Computed values

a (10-10)-oriented Pd<sub>6</sub>SiSb<sub>2</sub> surface (space group P-62m, hexagonal) was studied in DFT (r2SCAN), where its work function equals 4.7 eV.
a (210)-oriented Zn<sub>11</sub>Pb surface (space group I4<sub>1</sub>/amd, tetragonal) was studied in DFT (r2SCAN), where its work function equals 4.0 eV.
The (11-24) surface of YTaB4 (space group P6/mmm) was studied in DFT (r2SCAN), where its work function equals 3.5 eV.
Within DFT (r2SCAN), a (20-21)-oriented BaRh<sub>3</sub>Ge<sub>2</sub> surface (space group P6/mmm, hexagonal) is found to have a work function of 3.5 eV.
Within DFT (r2SCAN), a (101)-oriented Ta<sub>5</sub>W<sub>4</sub>B<sub>2</sub> surface (space group Cmmm, orthorhombic) is found to have a work function of 4.8 eV.
a (101)-oriented vanadium dihydride surface (space group I4/mmm, tetragonal) was studied in DFT (r2SCAN), where its work function equals 4.3 eV.
a (110)-oriented cobalt digermanide surface (space group Fm-3m, cubic) (spin-paired calculation) was studied in DFT (PBEsol), where its work function equals 4.7 eV.
The (110) surface of LiCuSb (space group F-43m) was studied in DFT (r2SCAN), where its work function equals 4.4 eV.
a (100)-oriented ScNiC<sub>2</sub> surface (space group Amm2, orthorhombic) (spin-paired calculation) was studied in DFT (PBEsol), where its work function equals 2.8 eV.
Within DFT (r2SCAN), a (116)-oriented SrIr<sub>2</sub>As<sub>2</sub> surface (space group I4/mmm, tetragonal) is found to have a work function of 3.5 eV.
Within DFT (r2SCAN), a (11-20)-oriented NaAu<sub>2</sub>Tl surface (space group P6<sub>3</sub>/mmc, hexagonal) is found to have a work function of 3.6 eV.
a (11-23)-oriented Zr<sub>8</sub>Tc surface (space group R-3, rhombohedral) was studied in DFT (r2SCAN), where its work function equals 3.4 eV.
a (30-1)-oriented NiCu<sub>4</sub>Al<sub>5</sub> surface (space group C2/m, monoclinic) (spin-paired calculation) was studied in DFT (r2SCAN), where its work function equals 4.6 eV.
a (112)-oriented MgPdSn surface (space group Pnma, orthorhombic) was studied in DFT (r2SCAN), where its work function equals 4.2 eV.
Within DFT (r2SCAN), a (0001)-oriented NaCaLa<sub>6</sub>Al<sub>12</sub>Th<sub>8</sub>Si<sub>12</sub>O<sub>20</sub> surface (space group R-3m, rhombohedral) is found to have a work function of 1.9 eV.
Within DFT (r2SCAN), a (01-18)-oriented VW<sub>4</sub> surface (space group R-3m, rhombohedral) is found to have a work function of 4.5 eV.
a (021)-oriented LaSiSb surface (space group Cmcm, orthorhombic) was studied in DFT (r2SCAN), where its work function equals 4.4 eV.
a (110)-oriented L12 ZrIr<sub>3</sub> surface was studied in r2SCAN+rVV10, where its work function equals 4.5 eV.
Within DFT (r2SCAN), a (151)-oriented Sc<sub>2</sub>MoB<sub>5</sub> surface (space group Cmcm, orthorhombic) is found to have a work function of 4.0 eV.
Within DFT (r2SCAN), a (100)-oriented Li<sub>5</sub>Ag<sub>4</sub>Sb<sub>3</sub> surface (space group I-4m2, tetragonal) is found to have a work function of 3.7 eV.
Experiment gives TaSi2 (P6222) a work function of 4.71 eV (298 K). Within DFT (r2SCAN), a (110)-oriented tantalum disilicide surface (space group I4/mmm, tetragonal) is found to have a work function of 4.0 eV.
Within r2SCAN+rVV10, a (203)-oriented Mg<sub>6</sub>GeSb surface (space group P4/nmm, tetragonal) is found to have a work function of 3.2 eV.
a (110)-oriented TiFeIrAl surface (space group F-43m, cubic) (spin-paired calculation) was studied in DFT (r2SCAN), where its work function equals 4.6 eV.
Within r2SCAN+rVV10, the (12-31) surface of Sb2Te (space group P-3m1) is found to have a work function of 4.5 eV.